Within DFT-PBEsol, intermetallic Sr₅Pt₄ [C2/m] (in the unit cell of Ca₅Pt₄) (remark: doubtful) is found to have a density of electronic states g(E) within roughly 0.2 eV on either side of the Fermi level of 0.236 states/eV per atom.
Co2Pt7 [P-31m] was studied in DFT-r2SCAN, where its density of electronic states g(E) within roughly 0.2 eV on either side of the Fermi level equals 0.801 states/eV per atom, its spin polarization P close to the Fermi level equals -23.41 % and its highest spin magnetic moment among all atomic sites equals 2.203 μ_B.
Within DFT-r2SCAN, rutile-type ruthenium(IV) oxide (under biaxial strain of +1% in the (110) plane, other dimensions fixed) is found to have a density of electronic states g(E) within roughly 0.2 eV on either side of the Fermi level of 0.518 states/eV per atom and a mean biaxial stress (tension positive) of 7.176 GPa.
Within SOGGA, intermetallic Ti₂Nb₃Ru₅ [P4/mmm] (P = 2.5 GPa) is found to have a density of electronic states g(E) within roughly 0.2 eV on either side of the Fermi level of 0.884 states/eV per atom.
Cu2Au3Sn [Cmmm] was studied in DFT-HSE06, where its density of electronic states g(E) within roughly 0.2 eV on either side of the Fermi level equals 0.252 states/eV per atom.
Within optB88-vdW, intermetallic Mo₅Ag₂ [C2/m] (in the unit cell of Mo₅Cu₂) is found to have a density of electronic states g(E) within roughly 0.2 eV on either side of the Fermi level of 0.765 states/eV per atom.
TaPt₂S₂Se₄ [P3m1] was studied in HSE06+D3(BJ), where its density of electronic states g(E) within roughly 0.2 eV on either side of the Fermi level equals 0.190 states/eV per atom.
A15 Nb₃Au was studied in DFT-r2SCAN, where its density of electronic states g(E) within roughly 0.2 eV on either side of the Fermi level equals 1.432 states/eV per atom.
Within DFT-r2SCAN, D019 Fe₃Ga (ε_biax = -1% in the (0001) plane) (remark: doubtful: the average over energy may be far from the value at the Fermi level itself, and can even change the other way) is found to have a density of electronic states g(E) within roughly 0.2 eV on either side of the Fermi level of 0.472 states/eV per atom.
intermetallic Sr₄Cd₃Ga [Pmm2] was studied in rVV10, where its density of electronic states g(E) within roughly 0.2 eV on either side of the Fermi level equals 0.931 states/eV per atom.
Within WC, the tin mercury selenide SnHgSe₂ [Cm] is found to have a density of electronic states g(E) within roughly 0.2 eV on either side of the Fermi level of 0.229 states/eV per atom and a Fermi velocity averaged over the Fermi surface of 5.509 10⁵ m/s.
Within DFT-PBEsol, Er₂SbSe [R-3m] is found to have a density of electronic states g(E) within roughly 0.2 eV on either side of the Fermi level of 3.864 states/eV per atom, a Fermi velocity averaged over the Fermi surface of 0.403 10⁵ m/s, a spin polarization P close to the Fermi level of -96.78 % and a highest spin magnetic moment among all atomic sites of 2.495 μ_B.
Within PBEsol+SOC, intermetallic EuCuBi [P6₃/mmc] (remark: doubtful: the average over energy may be far from the value at the Fermi level itself, and can even change the other way) is found to have a density of electronic states g(E) within roughly 0.2 eV on either side of the Fermi level of 1.462 states/eV per atom.
Zr2CuAs2 [P63/mmc] was studied in PBEsol+SOC, where its density of electronic states g(E) within roughly 0.2 eV on either side of the Fermi level equals 0.542 states/eV per atom.
Within OFR2, Al2Au2Sn [P3m1] is found to have a density of electronic states g(E) within roughly 0.2 eV on either side of the Fermi level of 0.382 states/eV per atom.
Within DFT-PBEsol, intermetallic Zr₈V [I4/mmm] (remark: not the ground state; doubtful) is found to have a density of electronic states g(E) within roughly 0.2 eV on either side of the Fermi level of 1.554 states/eV per atom.
Within DFT-PBEsol, MnCoAl2 [P4/mmm] is found to have a density of electronic states g(E) within roughly 0.2 eV on either side of the Fermi level of 0.693 states/eV per atom, a Fermi velocity averaged over the Fermi surface of 2.875 10⁵ m/s, a spin polarization P close to the Fermi level of -66.23 %, a highest spin magnetic moment among all atomic sites of 1.620 μ_B, a MAE (positive for easy axis) of -0.059 meV/atom and a MAE density (easy axis if positive) of -0.806 MJ/m³.
Within SCAN, TiMoReSe6 [Cm] (-2.4% biaxial strain in the (010) plane) is found to have a density of electronic states g(E) within roughly 0.2 eV on either side of the Fermi level of 0.224 states/eV per atom.
Within vdW-DF3-opt1, the iridium boride Ir₃B₂ [Imma] is found to have a density of electronic states g(E) within roughly 0.2 eV on either side of the Fermi level of 0.356 states/eV per atom.
intermetallic Rh₄NiCu₅ [P3m1] (ε_biax = -0.5% in the (0001) plane) was studied in DFT-HSE06, where its density of electronic states g(E) within roughly 0.2 eV on either side of the Fermi level equals 0.418 states/eV per atom, its spin polarization P close to the Fermi level equals -10.09 % and its highest spin magnetic moment among all atomic sites equals 1.176 μ_B.
intermetallic Ir₇Sn [Fm-3m] was studied in r2SCAN+SOC, where its density of electronic states g(E) within roughly 0.2 eV on either side of the Fermi level equals 0.745 states/eV per atom.
Within DFT-PBEsol, BaSc2FeO6 [R-3] is found to have a density of electronic states g(E) within roughly 0.2 eV on either side of the Fermi level of 0.541 states/eV per atom, a spin polarization P close to the Fermi level of -100 % and a highest spin magnetic moment among all atomic sites of 1.697 μ_B.
ordered Hg₀.₅Mg₀.₅Se [Pmmn] was studied in vdW-DF2, where its density of electronic states g(E) within roughly 0.2 eV on either side of the Fermi level equals 0.190 states/eV per atom.
Within DFT-r2SCAN, rhombohedral LaCuO₃ (-1% [0001] uniaxial strain) is found to have a density of electronic states g(E) within roughly 0.2 eV on either side of the Fermi level of 0.252 states/eV per atom, a strain energy per atom of 0.882 meV/atom and an axial stress under uniaxial loading (tensile positive) of -2.210 GPa.
α′-CoFe (ε_biax = +3% in the (110) plane) was studied in HSEsol, where its density of electronic states g(E) within roughly 0.2 eV on either side of the Fermi level equals 0.151 states/eV per atom, its spin polarization P close to the Fermi level equals 54.07 % and its highest spin magnetic moment among all atomic sites equals 3.313 μ_B. As measured, unstrained CoFe (Pm-3m) has an ordered moment of 2.9 μB (for Fe).
YbRuIn2 [Cmcm] (on the lattice of YbNiIn2) was studied in DFT-r2SCAN (remark: doubtful), where its density of electronic states g(E) within roughly 0.2 eV on either side of the Fermi level equals 1.452 states/eV per atom.
intermetallic Au₆ZnGa [Cmmm] ([010]–[100] shear strain: +2.25%) was studied in BLYP, where its density of electronic states g(E) within roughly 0.2 eV on either side of the Fermi level equals 0.287 states/eV per atom.
intermetallic Co₇Pt [Fm-3m] (ε_biax = +3% in the (001) plane) was studied in DFT-PBEsol, where its density of electronic states g(E) within roughly 0.2 eV on either side of the Fermi level equals 1.174 states/eV per atom, its spin polarization P close to the Fermi level equals -73.69 %, its highest spin magnetic moment among all atomic sites equals 1.815 μ_B and its mean biaxial stress (tension positive) equals 7.412 GPa.
Within DFT-PBEsol, intermetallic MgScBi [P4/nmm] is found to have a density of electronic states g(E) within roughly 0.2 eV on either side of the Fermi level of 0.873 states/eV per atom.
intermetallic CuCo₃Au₃In₃ [P3m1] was studied in DFT-PBEsol, where its density of electronic states g(E) within roughly 0.2 eV on either side of the Fermi level equals 0.878 states/eV per atom, its spin polarization P close to the Fermi level equals -47.21 % and its highest spin magnetic moment among all atomic sites equals 1.412 μ_B.
intermetallic V₂Pt₃Zn [P4/mmm] (ε_biax = -1.6% in the (110) plane) was studied in DFT-PBEsol, where its density of electronic states g(E) within roughly 0.2 eV on either side of the Fermi level equals 0.590 states/eV per atom, its strain energy per atom equals 8.324 meV/atom and its mean biaxial stress (tension positive) equals -5.774 GPa.
Within TM, intermetallic CoCuAl₂ [I4/mmm] (+2% [110] uniaxial strain, lateral dimensions fixed) is found to have a density of electronic states g(E) within roughly 0.2 eV on either side of the Fermi level of 0.496 states/eV per atom.